First-principles data

r2SCAN gives tetragonal BaWO4 a Pugh's ratio B/G of 2.42, a speed of sound (longitudinal) of 3.94 km/s, a shear sound velocity of 2.03 km/s, a Debye sound velocity vD of 2.28 km/s, a Debye characteristic temperature of 265 K and a minimum lattice contribution to the thermal conductivity of 0.68 W m⁻¹ K⁻¹.
HSE06 predicts that Fr2Fe2Cl7 in Cm has a calculated bandgap of 2.15 eV.
r2SCAN predicts that Ba3Au4In4 in Immm has an electronic density of states at the Fermi level N(EF) of 0.39 per eV per atom.
r2SCAN gives Y4IrAg in F-43m a bare conduction-electron plasma energy Ep of 1.31 eV, a position of the lowest plasmon resonance of 11.93 eV, a solar-weighted absorptance of an optically thick sample of 43 %, a visible light transmission (VLT) through a 10 nm film of 22 % and a mean interband ε″ (800–2500 nm) of 34.